First-principles data

1. cubic In₃PtSn₈ in Pm3̄m: r2SCAN+SOC heat of formation 0.04 eV/atom
2. VPb2I6 in C2/m: rMS-RPBEl (remark: doubtful: it includes the strain energy of another functional's geometry) heat of formation -0.59 eV/atom